DFT results

crystal	space group	case	method	remark	calculated band gap [eV]	lab value
AcBN2	Cmc21	-	hybrid DFT (HSE06)	-	3.03	-
AgGaGeS4	I-4, #82	-	DD-r2SCANH with spin-orbit coupling	-	3.50	AgGaGeS4 (Fdd2): band gap = 2.95 eV
LuOI	Cmcm, #63	-	hybrid DFT (HSE06)	-	4.32	-
Na2BaAg2Se3	P4mm, #99	-	r2SCAN+rVV10	-	1.34	-
Ba2HfSbO6	R3m	-	hybrid DFT (HSE06)	-	3.30	-
Ga4P3SCl	Pnma, #62	-	hybrid DFT (HSE06)	-	2.56	-
LiAgCrO4	R-3, #148	treated as non-magnetic	r2SCAN+rVV10	-	1.96	-
GaTeCl	Pnnm, #58	-	hybrid DFT (HSE06)	-	2.91	-
NaTaTeS	R3m, #160	-	hybrid DFT (HSE06)	-	0.83	-
Sr3GeS4	R3m, #160	-	DFT (r2SCAN)	-	1.58	-
α-TiNBr	Pmmn, #59	-	an optimally tuned hybrid with spin-orbit coupling	-	2.29	-
SbSeI	C2/m, #12	-	hybrid DFT (HSE06)	-	1.63	SbSeI (Pnma): band gap = 1.66 eV (indirect)
RbB5C	P4/nmm	-	GW (G0W0 from r2SCAN)	-	2.08	-
KMn2SbSe	I4mm, #107	-	hybrid DFT (HSE06)	-	1.34	-
CsNdHgSe3	Cmcm, #63	-	hybrid DFT (HSE06)	4f levels left out	2.26	-
SrPd2Bi2	P21/m, #11	-	r2SCAN+rVV10	-	0.00	SrPd2Bi2 (CaBe2Ge2 type, P4/nmm): band gap = 0 eV (a metal, no gap)